formula  symmetry  case  method  remark  result
half-Heusler MgPdSb  -  at the r2SCAN equilibrium geometry  hybrid DFT (HSE06)  -  ballistic conductance per unit area across the (001) plane 0.652 ×10¹⁵ S/m²; ballistic conductance per unit area across the (110) plane 0.641 ×10¹⁵ S/m²; ballistic conductance per unit area across the (111) plane 0.675 ×10¹⁵ S/m²
GaN:Be (P63mc, [Be] = 1.2×10²¹ cm⁻³, 2.78% of Ga sites)  -  neutral dopants in a periodic supercell, undoped r2SCAN lattice parameters, without SOC  DFT (r2SCAN)  not checked against measurements  calculated bandgap of the undoped material 2.327 eV
an isolated pair of neutral K and Ag atoms  -  lowest electronic state found, relative to the separate atoms  scalar-relativistic r2SCAN  not checked against measurements  interaction energy at a separation of 1.2 Å 53.95 eV; interaction energy at a separation of 1.3 Å 35.80 eV; interaction energy at a separation of 1.4 Å 23.68 eV; interaction energy at a separation of 1.5 Å 15.57 eV; interaction energy at a separation of 1.6 Å 10.16 eV; interaction energy at a separation of 1.8 Å 4.084 eV
SiO$_{2}$(101) (α-cristobalite, single SiOH: 4.9 nm⁻²)  -  C atom (in C3H11HfO3Si; bonded to 3 H and Si; one of 3 alike) of the adsorbed product of the step Hf-O-H* + SiMe3(NMe2) → Hf-O-SiMe3* + HNMe2 (earlier: HfCl4 binds at O-H and loses Cl as HCl, then H2O replaces the grafted group's Cl with OH, releasing HCl (three times)), adsorbed at a surface density of 0.61 × 10¹⁴ per cm²  r2SCAN ΔSCF on r2SCAN+rVV10 geometries  its lab check passed, but had no case like this; the product may have lower forms  C 1s XPS binding energy referred to the vacuum level of the surface before adsorption and calibrated to a single measured peak 289.67 eV
otherwise clean Ge(001)-2x1 strained in plane by −3.0%  -  reaction H* + H* → H2(g) (recombinative desorption) at neighbouring atoms of two dimers in one row (Ge-H and Ge-H), A = 2.41 nm² per surface cell  RPBE//r2SCAN+rVV10  not checked against measurements; a state with two lone dangling bonds may have a lower, spin-polarized form  energy of reaction to the separated products 0.12 eV; ΔE$_{r}$ to the adsorbed product state, prior to desorption 0.36 eV
oxidation of the Ge–Si bond in the SiGe cluster model GeH$_{2}$(SiH$_{3}$)-SiH$_{3}$ by HO$_{2}$⁻ in water  -  2 extra explicit H2O, [etchant] = 1 M, multistep oxidation pathway  ωB97M-V/SMD//B3LYP-D4  this method missed its lab check  Gibbs free energy of association of the separated reactants into the reactant complex at 25 °C 29.7 kJ/mol; Gibbs energy change on forming the intermediate (bond not yet broken) from the isolated reactants at 25 °C 16.6 kJ/mol; Gibbs energy of the second transition state relative to the separated reactants (Ge-O forms, Ge-Si breaks and O-O breaks, 25 °C) 48.9 kJ/mol; ΔG$_{PC}$ relative to isolated reactants (T = 25 °C) -411.6 kJ/mol
HfO$_{4}$Si  I4$_{1}$/amd  $\mathrm{Y_{Hf}}$ center, charge -1, atom: Si with 4 O at 1.61 to 1.63 Å, 3.0 Å from the defect  r2SCAN ΔSCF  such values missed their lab check; the frozen core may make Si's shifts 10 to 20% too large  Si 2p core-level shift relative to the perfect crystal -0.47 eV; initial-state contribution to the Si 2p core-level shift relative to the perfect crystal -0.48 eV; core-hole screening component of the silicon 2p XPS chemical shift vs. the defect-free crystal 0.01 eV
the gas-phase dissociation RuEt(CO)2 → Ru(CO)2 + C2H5  -  -  r2SCAN-D4//ωB97X-D3(BJ)  not checked against measurements  0 K bond dissociation energy 2.45 eV
Ru(0001)/w-AlN(0001)/Ru(0001) junction in short circuit  -  8 cation planes thick, hcp Ru strained to fit the film, abrupt single-domain model  self-consistent HSE06 on r2SCAN+rVV10 geometries  the same calculation in HSE06 missed its lab check; sensitive to the k-mesh; a hybrid is unreliable in the metal  Schottky barrier for electrons Φ$_{Bn}$ (P away from the contact) 3.42 eV; φ$_{Bn}$ at the interface where P points from the film into the electrode 3.46 eV; φ$_{Bp}$ at the interface where P points from the electrode into the film 2.26 eV; φ$_{Bp}$ at the interface where P points from the film into the electrode 2.22 eV
Ti(N(CH3)2)2(NH3)Cl2 adsorbed on N/Ti-terminated TiN(100)  -  -  r2SCAN+rVV10//rev-vdW-DF2  the same calculation in rev-vdW-DF2 missed its lab check  energy of formation from Ti(s), CH$_{4}$(g), NH$_{3}$(g), HCl(g) and H$_{2}$(g) -4.62 eV
F-43m SiGe containing 8.7×10²⁰ cm⁻³ of P_Si defects (3.7% of Si sites)  -  neutral dopants arranged periodically in an ordered alloy, fixed undoped r2SCAN cell, without spin-orbit interaction  HSE06 on r2SCAN geometries  not checked against measurements  Fermi energy measured from the bottom of the conduction band in the dopant-free host with as many added electrons and a uniform neutralizing background 0.269 eV
gas-phase ion-pair formation e⁻ + TiCpH3 → TiCpH2⁺ (rearranged) + H⁻ + e⁻  -  -  ωB97M-V//ωB97X-D3(BJ)  not checked against measurements; unsure, as CCSD(T) disagrees  thermochemical threshold at 0 K 7.88 eV
Au$_{7}$Rb$_{3}$  Cmmm  relaxed using the r2SCAN functional, a the shortest axis and b the longest  DFT-PBEsol  -  ballistic conductance per unit area across the (001) plane 0.323 ×10¹⁵ S/m²; ballistic conductance per unit area across the (100) plane 0.137 ×10¹⁵ S/m²; ballistic conductance per unit area across the (010) plane 0.174 ×10¹⁵ S/m²; ballistic conductance per unit area across the (110) plane 0.155 ×10¹⁵ S/m²; ballistic conductance per unit area across the (101) plane 0.241 ×10¹⁵ S/m²; ballistic conductance per unit area across the (011) plane 0.292 ×10¹⁵ S/m²
dissociation of an isolated AsFBr molecule into AsF and Br⁻ upon capture of a free electron  -  -  ωB97M-V//ωB97X-D3(BJ)  not checked against measurements  thermochemical threshold at 0 K -0.56 eV
*C$_{2}$H$_{4}$ + *O → *CH$_{2}$CH + *OH on Rh(211)  -  -  RPBE//rev-vdW-DF2  not checked against measurements  ΔE$_{rxn}$ (species adsorbed separately) -0.10 eV
amorphous GaZnO_x (Ga/Zn = 5/1)  -  O atom (neighbours Ga at 1.93 Å (which has 4 O), Ga at 1.94 Å (4 O), Ga at 2.13 Å (4 O), Ga at 2.16 Å (4 O); 1.75 Å from the defect) at an O vacancy (charge +1; the missing O was bonded to 2 Ga and 2 Zn; nearest metals Ga at 2.0 Å, Ga at 2.1 Å, Zn at 2.5 Å, Zn at 2.7 Å and Ga at 3.1 Å)  DFT (r2SCAN)  a learned potential made the glass; this form is never the stable one in HSE06  s-like net spin within the atom's PAW radius 0.024 electrons; p-projected spin density integrated over the atomic PAW sphere 0.046 electrons
TeZn  F$\bar{4}$3m  Br on Te's site at the coherent twin boundary on (111), ortho-twin, in the +1 charge state  PBEsol on r2SCAN geometries  not checked against measurements  dopant segregation energy at the site closest to the fault plane, taken from the side of the polar fault with the lower dopant energy, negative values meaning segregation is favored -0.011 eV
amorphous In-Ga oxide (In:Ga = 1:5)  -  Ga atom (bonded to 4 O; 3.95 Å from the defect) at interstitial H (charge +1; as a hydroxyl; nearest metals In at 2.4 Å, Ga at 2.5 Å, In at 2.6 Å, Ga at 3.0 Å and Ga at 3.4 Å)  HSE06 on r2SCAN geometries  such values missed their lab check; a learned potential made the glass; the sign means little, as η is near 1  ⁷¹Ga quadrupolar coupling constant C_Q -3.1 MHz
glassy InGaZnO$_{4}$  -  metal with a share of the trapped electrons at an O vacancy holding one H (charge -1; with two electrons trapped on metals)  LAK ΔSCF on r2SCAN geometries  not checked against measurements; a learned potential made the glass; without the cell's charged background, about 0.2 eV higher per unit of positive charge; some sites may ionize in a larger cell; some sites aren't minima in HSE06; some sites include a lasting rearrangement of the glass; most sites are probably less stable than at charge +1  In 3d core-level shift (CLS) averaged over the 11 sites with 3 O as bonded neighbours and referenced to the mean In binding energy in the defect-free film -0.22 eV; In 3d core-level shift (CLS) averaged over the 16 sites with 4 O as bonded neighbours and referenced to the mean In binding energy in the defect-free film -0.50 eV; In 3d core-level shift (CLS) averaged over the 5 sites with 5 O as bonded neighbours and referenced to the mean In binding energy in the defect-free film -0.42 eV
the aqueous cleavage of the Si-Si bond of SiH2(OH)-Si(SiH3)2GeH3 (a cluster model of SiGe) by F⁻  -  3 further explicit waters, etchant at 1 mol/L, associative path  ωB97M-V/SMD//B3LYP-D4  this method missed its lab check; the change with temperature is unreliable  Gibbs free energy of activation ΔG‡ at 80 °C for the greatest climb from the reactants or any previously reached minimum 44.5 kJ/mol; log10 of the per-bond transition state theory rate in s⁻¹ at 80 °C in 1 M etchant 6.3
diamond cubic Si  Fd-3m  Ta on Si's site  hybrid DFT (HSE06)  -  maximum stable charge state, q$_{max}$ 1 e; minimum stable charge q$_{min}$ -1 e
gas-phase electron-impact dissociative ionization e + FCO → CO⁺ + F + 2e  -  -  ωB97M-V//ωB97X-D3(BJ)  not checked against measurements  thermochemical threshold at 0 K 15.68 eV
gas-phase dissociation PCl2(NEtMe) → PCl2 + NEtMe  -  -  CCSD(T)//ωB97X-D3(BJ)  not checked against measurements  0 K bond dissociation energy 3.15 eV
gaseous Sn(hmds)2  -  name: bis(bis(trimethylsilyl)amido)tin  ωB97M-V//ωB97X-D3(BJ)  -  contribution of nitrogen 2p atomic orbitals to the molecular orbital that loses an electron on vertical ionization 46 %; contribution of tin 5s atomic orbitals to the molecular orbital that loses an electron on vertical ionization 18 %; contribution of tin 5p atomic orbitals to the molecular orbital that loses an electron on vertical ionization 17 %; contribution of carbon 2p atomic orbitals to the molecular orbital that loses an electron on vertical ionization 10 %; hole-orbital RMS radius (vertical ionisation) 2.5 Å
NH3 adsorbed on zinc-blende ZnS(110), with one H2S for each top Zn, a third of them split into SH and H  -  coverage 0.82 per nm², reacted: NH4 (with H from the surface, unbound)  r2SCAN+rVV10  not checked against measurements; the surface is metastable, as it has a lower form; other products may be lower  adsorption energy of the reacted state relative to the gas-phase molecule (negative if exothermic) -0.97 eV
Mo(110)-(2×1)-O (θ = 1/2, 3-fold hollow sites)  -  C atom (in C6H15O3Si; bonded to 3 H and C; one of 3 alike) of reacted Si(OEt)4 (split into C6H15O3Si (on Mo and O) and C2H5O (on Mo)), adsorbed at a surface density of 0.89 × 10¹⁴ per cm²  r2SCAN+rVV10  other products may be lower  bonded C–H distance 1.09 Å; length of the C–C bond 1.51 Å; z coordinate relative to the highest non-hydrogen atom of the slab without adsorbate 4.0 Å
gas-phase reaction SbCl2(NHtBu) → SbCl2 + NHtBu  -  -  CCSD(T)//PBE0-D3(BJ)  not checked against measurements  BDE_298 267.9 kJ/mol
clean Si$_{0.25}$Ge$_{0.75}$(001)-(2×1) at the in-plane lattice constant of Si (−3.0% strain)  -  reaction Si2H6(g) → Si2H5* + H* (dissociative adsorption) at the two atoms of one dimer (bare Si and bare Si), A = 2.36 nm² per surface cell  r2SCAN+rVV10  one random arrangement of the alloy  ΔZPE‡ (transition state minus adsorbed state) -0.01 eV; ZPE correction to the apparent activation barrier, measured from the separated reactants 0.01 eV; ΔZPE_ads before reaction 0.02 eV; ΔZPE of reaction (separated reactants → product) 0.03 eV
the gas-phase dissociative ionization e⁻ + GeMe2(SiH3) → GeMe2 + SiH3⁺ + 2 e⁻  -  -  CCSD(T)//ωB97X-D3(BJ)  not checked against measurements; a structure keeps a stray imaginary mode  thermochemical threshold at 0 K 10.00 eV
SiH$_{2}$OC(CH$_{3}$)(CHC(CH$_{3}$)(O))* → SiH$_{2}$* + acac* on Co(0001)  -  acac: acetylacetonate  RPBE//rev-vdW-DF2  the saddle has no imaginary mode on a rigid slab; the barrier may be far too high, as the path may not begin at the reactant's lowest pose  E$_{TS}$ − E$_{IS}$, with the adsorbed reactant as initial state 0.82 eV
($\bar{2}$01)-oriented freestanding β-Ga$_{2}$O$_{3}$ (C2/m) film 6 cation layers thick  -  indices based on a 12.2 × 3.0 × 5.8 Å unit cell, bare surfaces  LDA on r2SCAN+rVV10 geometries  not checked against measurements  γ$_{surf}$ (mean of both faces) 1.1 J m⁻²; energy relative to the bulk β (C2/m) phase 250.7 meV per cation; absolute value of the vacuum-level discontinuity across the film 0.00 eV
bare Cu(100)  -  ordered monolayer of the thiol C12H26S (R-SH → RS* + ½ H2, R = dodecyl)  BEEF-vdW on rev-vdW-DF2 geometries  not checked against measurements; without the metal adatoms that real thiolates bind; a small difference, which magnifies errors  ΔE per added molecule (3.94 → 4.51 molecules/nm², ΔE < 0 favorable) -2.0 eV; ΔE per added molecule (4.51 → 5.26 molecules/nm², ΔE < 0 favorable) -0.4 eV